DFT results

Cs6Au4BrCl (I4/mmm) was studied in PET-MAD-S 1.6 (machine-learned potential), where its Voigt–Reuss–Hill shear modulus equals 8.08 GPa, its isotropic Young's modulus in the Voigt–Reuss–Hill (VRH) scheme equals 20.19 GPa, its highest zone-center phonon frequency of the computed cell equals 105.0 cm⁻¹, its ΔH_mix relative to Cs3Au2Br (P4/mmm) and Cs3Au2Cl (P4/mmm) equals 2.028 meV/atom, its Poisson's ratio (Voigt–Reuss–Hill average) equals 0.249 and its longitudinal sound velocity vl (polycrystalline) equals 1.986 km s⁻¹.
Within LDA, BaZrN2 (I-42d) is found to have a me* of 0.41 m_e.
TiNbCoAl5 (P4/mmm) was studied in PET-OMat-S (machine-learned potential) (remark: without LO-TO splitting), where its highest optical phonon frequency at Γ equals 362 cm⁻¹.
Within LDA, Hf3Se3S2Te (P1) (remark: doubtful: it includes the strain energy of another functional's geometry) is found to have a ΔHf of -1.3 eV per atom.
Within r2SCAN, Ga3AlSb4 (Cm) is found to have a volumetric mass density of 5.121 g cm⁻³, a mean nearest-neighbour distance of 2.579 Å, a lattice parameter along the a axis of 14.50 Å, a unit-cell parameter b of 4.356 Å, a unit cell dimension c of 7.540 Å and a conventional-cell β of 100.0 °.
KAlO2 (P-3m1) was studied in r2SCAN, where its volumetric mass density equals 3.626 g cm⁻³, its mean nearest-neighbour distance equals 2.131 Å, its lattice parameter along the a axis equals 2.918 Å, its unit cell dimension c equals 6.091 Å and its mean distance between the aluminum site and the 6 closest atoms equals 1.956 Å.
Within SOGGA, MgHfAu2 (Fm-3m) is found to have a density of states within about 0.2 eV of the Fermi energy of 0.479 states/eV per atom and an average Fermi velocity of 6.659 10⁵ m/s.
Within HSE06, Zr2AgIn (P4/mmm) is found to have an atomic volume of 21 Å3/atom.
Within LDA, Li4CaBi2 (R-3m) (remark: doubtful: it includes the strain energy of another functional's geometry) is found to have a ΔHf of -0.7 eV per atom.
TlAsSe2 (R3m) was studied in HSE06, where its lowest optical phonon frequency at Γ (imaginary shown as negative) equals -28.96 cm⁻¹.
Within PBEsol, Sc2GeTe (R-3m) (remark: without LO-TO splitting) is found to have a highest optical phonon frequency at Γ of 250 cm⁻¹.
Within PBEsol, Au3InAl2 (P4/mmm) is found to have a ρ0λ along c of 7.490 10⁻¹⁶ Ω m².
CuSiPS (R3m) was studied in PET-OMAD-S (machine-learned potential), where its elastic constant C44 equals 40.18 GPa, its Poisson's ratio (Voigt–Reuss–Hill average) equals 0.309, its longitudinal sound velocity vl (polycrystalline) equals 6.442 km s⁻¹, its transverse wave speed cT in a polycrystalline solid equals 3.384 km s⁻¹ and its Debye temperature derived from elastic moduli equals 434.8 K.
MgCN2 (P63/mmc) was studied in PBEsol, where its elastic constant C33 equals 389.2 GPa, its elastic constant C44 equals 1.97 GPa and its Poisson's ratio (Voigt–Reuss–Hill average) equals 0.388.
ZrSnSSe3 (Cm) was studied in LDA (remark: without LO-TO splitting), where its highest optical phonon frequency at Γ equals 302 cm⁻¹.
CaNa2SiSTe3 (Cm) was studied in r2SCAN, where its reciprocal of the direction-averaged inverse hole effective mass equals 0.561 m_e.